We ran r2SCAN+rVV10 on a free-standing (011) film of 8 cation layers cut from polar orthorhombic (Pca21) ZrO2 (polar axis c, with 1 × (O replaced by NH) on each face per 38 Å² cell) (remark: not checked against measurements; it may have no barrier to the lower form; only metastable) and found that its effective coordination number (ECN) in cation layer 7, counting from the positively polarised face is 6.5 and its effective coordination number (ECN) in cation layer 8, counting from the positively polarised face is 5.1. When Cu impurity in TiSi [Pnma] (Δμi ≤ 0 and vacancy E_f ≥ 0 as the only bounds on the rich limits, no limits from other compounds) is calculated with RPBE on r2SCAN geometries (remark: the same calculation in r2SCAN missed its lab check; this route is in doubt), the equilibrium activation energy Q for diffusion via Si vacancies in the Ti-rich limit, measured from its lowest-energy site is 3.84 eV and the activation energy for Si-vacancy-mediated diffusion at equilibrium under Si-rich conditions, referenced to the most stable site is 5.32 eV. We ran r2SCAN on (V_N + F) near the interface of GaN(0001) with overlying Al2SiO5 (d = 0.8 Å into GaN, interface 2: N-polar GaN(000-1)/Al2SiO5) (remark: one site in one model; one charge is only metastable; includes a wider rearrangement of the stack; the same calculation in HSE06 missed its lab check) and found that its thermodynamic charge transition level ε(+2/+1) referenced to the GaN valence band maximum is 2.92 eV. We ran RPBE//rev-vdW-DF2 on RuH(PF3)* dissociation to Ru(PF3)* + H* on the RuAl(110) surface exposing both Al and Ru (remark: a ligand is bound by another atom than usual; the barrier may be far too high, as the path may not begin at the reactant's lowest pose) and found that its intrinsic activation energy of the surface step, from the adsorbed reactant is 0.44 eV.